Relaxed structures from a DFT study of the gas-phase protolysis Ir(acac)3 + HI → Ir(acac)2I + Hacac; Hacac: acetylacetone (enol), acac: acetylacetonate

They can include metastable forms and fragments. Learned potentials proposed many of the starting structures.

A free molecule (10 C, 14 H, 1 I, 1 Ir and 4 O atoms, singlet), relaxed in ωB97X-D3(BJ):
30
pbc="F F F"
Ir -0.064 -0.126 0.108
C 0.065 -2.847 -3.183
H -0.663 -3.111 -3.961
H 0.359 -3.749 -2.627
H 0.973 -2.441 -3.655
C -0.473 -1.821 -2.218
O 0.307 -1.567 -1.241
C -1.735 -1.246 -2.445
H -2.268 -1.571 -3.338
C -2.397 -0.325 -1.615
C -3.782 0.145 -1.978
H -4.192 -0.387 -2.846
H -4.449 0.014 -1.113
H -3.739 1.223 -2.199
O -1.942 0.181 -0.536
C -0.112 2.754 3.262
H -1.044 2.43 3.748
H 0.625 3.038 4.025
H -0.353 3.632 2.643
C 0.388 1.655 2.361
O -0.487 1.215 1.542
C 1.714 1.206 2.478
H 2.332 1.698 3.229
C 2.312 0.158 1.758
C 3.735 -0.237 2.057
H 3.779 -1.32 2.247
H 4.15 0.307 2.915
H 4.349 -0.036 1.165
O 1.762 -0.533 0.837
I 0.849 1.661 -1.417

The products' complex (15 C, 22 H, 1 I, 1 Ir and 6 O atoms, singlet), relaxed in ωB97X-D3(BJ):
45
pbc="F F F"
Ir 0.513 -0.236 -0.587
C -0.206 -2.167 3.212
H 0.379 -2.214 4.14
H -1.206 -1.761 3.43
H -0.345 -3.184 2.815
C 0.456 -1.315 2.154
O -0.211 -1.221 1.071
C 1.692 -0.714 2.431
H 2.117 -0.903 3.416
C 2.438 0.124 1.575
C 3.743 0.702 2.066
H 4.56 0.298 1.448
H 3.936 0.471 3.122
H 3.733 1.792 1.919
O 2.136 0.465 0.392
C -1.329 5.703 0.195
H -1.194 6.179 -0.789
H -2.358 5.86 0.541
H -0.626 6.183 0.892
C -0.999 4.248 0.084
O 0.239 4.027 -0.31
C -1.91 3.25 0.358
H -2.918 3.532 0.66
C -1.59 1.862 0.221
C -2.648 0.82 0.415
H -3.009 0.518 -0.58
H -3.487 1.213 1.004
H -2.216 -0.075 0.88
O -0.407 1.548 -0.085
C -2.427 -2.165 -3.015
H -3.273 -2.104 -2.313
H -2.553 -1.363 -3.759
H -2.444 -3.136 -3.525
C -1.138 -1.927 -2.269
O -1.134 -0.867 -1.564
C -0.083 -2.844 -2.402
H -0.259 -3.699 -3.054
C 1.171 -2.78 -1.774
C 2.185 -3.868 -2.022
H 3.021 -3.438 -2.596
H 2.59 -4.216 -1.06
H 1.762 -4.714 -2.578
O 1.582 -1.865 -0.989
I 1.337 0.931 -2.769
H 0.378 3.05 -0.401
